Calculated properties

Task: estimate the r²SCAN result for an O atom (bonded to 2 In, 1 Ga and 1 Zn; 3.59 Å from the defect) at interstitial H (charge -1; as H on metal; nearest metals In at 1.8 Å, In at 1.9 Å, Ga at 3.1 Å, Ga at 3.2 Å and Zn at 3.4 Å) in non-crystalline InGaZnO4 (remark: such values missed their lab check; a learned potential made the glass; usually not the lowest form at this charge; includes a lasting rearrangement of the glass; the sign means little, as η is near 1).
Answer: ¹⁷O quadrupolar coupling constant C_Q -1.35 MHz and η (EFG) 0.96